First-principles data

According to HSE06, the (11-20) facet of FePt2Au in R-3m, no. 166 (5.5 Å thick film) has a magnetic moment per atom of 1.00 Bohr magnetons per atom.